a shorted capacitor of polar (Pca21) Hf0.5Zr0.5O2 (111) between Ru(0001) electrodes (6 cation planes thick, ordered alloy, hcp Ru strained to fit the film, abrupt single-domain model, polarization counted from cubic fluorite, polarized from bottom to top, with one added H atom in the top electrode, one per 45 Å², neutral cell, planes counted from the interface that the polarization points away from) was studied in r2SCAN+rVV10 (remark: not checked against measurements), where its N(E$_{F}$) in cation plane 1 equals 0.090 per eV per cation, its N(E$_{F}$) in cation plane 2 equals 0.0053 per eV per cation, its N(E$_{F}$) in cation plane 3 equals 0.00026 per eV per cation, its N(E$_{F}$) in cation plane 4 equals 0.00031 per eV per cation, its N(E$_{F}$) in cation plane 5 equals 0.0061 per eV per cation and its N(E$_{F}$) in cation plane 6 equals 0.11 per eV per cation.
a shorted capacitor of polar (Pca21) Hf0.5Zr0.5O2 (001) between Rh(110) electrodes (8 cation planes thick, ordered alloy, fcc Rh strained to fit the film, abrupt single-domain model, polarization counted from cubic fluorite, polarized from bottom to top, with one O vacancy in the outermost layer at the top interface, one per 79 Å², neutral cell, planes counted from the interface that the polarization points away from) was studied in r2SCAN+rVV10 (remark: not checked against measurements), where its N(E$_{F}$) in cation plane 1 equals 0.047 per eV per cation, its N(E$_{F}$) in cation plane 2 equals 0.0042 per eV per cation, its N(E$_{F}$) in cation plane 3 equals 0.00022 per eV per cation, its N(E$_{F}$) in cation plane 4 equals 1.7e-05 per eV per cation, its N(E$_{F}$) in cation plane 5 equals 4e-05 per eV per cation and its N(E$_{F}$) in cation plane 6 equals 0.00044 per eV per cation.
a shorted capacitor of polar (Pca21) Hf0.5Zr0.5O2 (001) between Cu(001) electrodes (8 cation planes thick, ordered alloy, fcc Cu strained to fit the film, abrupt single-domain model, polarization counted from cubic fluorite, planes counted from the interface that the polarization points away from) was studied in r2SCAN+rVV10 (remark: not checked against measurements), where its N(E$_{F}$) in cation plane 1 equals 0.054 per eV per cation, its N(E$_{F}$) in cation plane 2 equals 0.0036 per eV per cation, its N(E$_{F}$) in cation plane 3 equals 0.00024 per eV per cation, its N(E$_{F}$) in cation plane 4 equals 2.8e-05 per eV per cation, its N(E$_{F}$) in cation plane 5 equals 5.4e-05 per eV per cation and its N(E$_{F}$) in cation plane 6 equals 0.00079 per eV per cation.
Within r2SCAN+rVV10, a shorted capacitor of polar (Pca21) Hf0.5Zr0.5O2 (001) between Ti-ended TiN(111) electrodes (4 cation planes thick, ordered alloy, rock-salt TiN strained to fit the film, abrupt single-domain model, polarization counted from cubic fluorite, polarity named as it started, planes counted from the interface that the polarization points away from) (remark: not checked against measurements; the film didn't stay uniform, so its phase and any polarization are only the starting ones) is found to have a N(E$_{F}$) in cation plane 1 of 0.24 per eV per cation, a N(E$_{F}$) in cation plane 2 of 0.025 per eV per cation, a N(E$_{F}$) in cation plane 3 of 0.045 per eV per cation and a N(E$_{F}$) in cation plane 4 of 0.29 per eV per cation.
Within r2SCAN+rVV10, a ferroelectric o-phase (Pca21) Hf$_{0.5}$Zr$_{0.5}$O$_{2}$ (001) layer between two grounded Mo (110) contacts (8 cation planes thick, ordered alloy, bcc Mo strained to fit the film, abrupt single-domain model, polarization counted from cubic fluorite, with Nb in place of all the outermost cations and 1/2 O added for each outermost cation at its top interface, polarized away from the top interface, planes counted from the interface that the polarization points away from) (remark: not checked against measurements) is found to have a N(E$_{F}$) in cation plane 1 of 0.25 per eV per cation, a N(E$_{F}$) in cation plane 2 of 0.0092 per eV per cation, a N(E$_{F}$) in cation plane 3 of 0.00051 per eV per cation, a N(E$_{F}$) in cation plane 4 of 3.7e-05 per eV per cation, a N(E$_{F}$) in cation plane 5 of 4.5e-05 per eV per cation and a N(E$_{F}$) in cation plane 6 of 0.00060 per eV per cation.
Within r2SCAN+rVV10, a polar orthorhombic Hf$_{0.5}$Zr$_{0.5}$O$_{2}$(001) thin film (space group Pca2_1) with silicon-terminated CoSi$_{2}$(001) top and bottom electrodes shorted together (4 cation planes thick, ordered alloy, fluorite-type CoSi2 strained to fit the film, abrupt single-domain model, polarization counted from cubic fluorite, planes counted from the interface that the polarization points away from) (remark: not checked against measurements; the electrode is strained by up to 5.1%) is found to have a N(E$_{F}$) in cation plane 1 of 0.052 per eV per cation, a N(E$_{F}$) in cation plane 2 of 0.0062 per eV per cation, a N(E$_{F}$) in cation plane 3 of 0.0051 per eV per cation and a N(E$_{F}$) in cation plane 4 of 0.14 per eV per cation.
a short-circuited MIM structure (insulator: wurtzite Al$_{0.67}$Sc$_{0.33}$N(0001), electrodes: TiN(001)) (8 cation layers, cation-ordered alloy with the minority species in zigzag chains, rocksalt-structured TiN strained into lattice match with the film, sharp-interface monodomain model, layers indexed from the interface at the tail of P) was studied in r2SCAN+rVV10 (remark: not checked against measurements; the electrode is strained by up to 5.6%), where its N(E$_{F}$) in cation plane 1 equals 0.0074 per eV per cation, its N(E$_{F}$) in cation plane 2 equals 0.00056 per eV per cation, its N(E$_{F}$) in cation plane 3 equals 8.2e-05 per eV per cation, its N(E$_{F}$) in cation plane 4 equals 7.3e-05 per eV per cation, its N(E$_{F}$) in cation plane 5 equals 0.00039 per eV per cation and its N(E$_{F}$) in cation plane 6 equals 0.0021 per eV per cation.
a shorted capacitor of polar (Pca21) ZrO2 (111) between W-ended WN(0001) electrodes (6 cation planes thick, NiAs-type WN strained to fit the film, abrupt single-domain model, polarization counted from cubic fluorite, planes counted from the interface that the polarization points away from) was studied in r2SCAN+rVV10 (remark: not checked against measurements), where its N(E$_{F}$) in cation plane 1 equals 0.039 per eV per cation, its N(E$_{F}$) in cation plane 2 equals 0.0020 per eV per cation, its N(E$_{F}$) in cation plane 3 equals 0.00013 per eV per cation, its N(E$_{F}$) in cation plane 4 equals 0.00037 per eV per cation, its N(E$_{F}$) in cation plane 5 equals 0.0057 per eV per cation and its N(E$_{F}$) in cation plane 6 equals 0.13 per eV per cation.
Within r2SCAN+rVV10, a shorted capacitor of tetragonal (P4mm) BaTiO3 (001) between Pt(001) electrodes (17 cation planes thick, ending in BaO, at -1% biaxial strain, fcc Pt strained to fit the film, abrupt single-domain model, planes counted from the interface that the polarization points away from) (remark: not checked against measurements) is found to have a N(E$_{F}$) in cation plane 1 of 0.014 per eV per cation, a N(E$_{F}$) in cation plane 2 of 0.020 per eV per cation, a N(E$_{F}$) in cation plane 3 of 0.00026 per eV per cation, a N(E$_{F}$) in cation plane 4 of 0.0014 per eV per cation, a N(E$_{F}$) in cation plane 5 of 1e-05 per eV per cation and a N(E$_{F}$) in cation plane 6 of 9.3e-05 per eV per cation.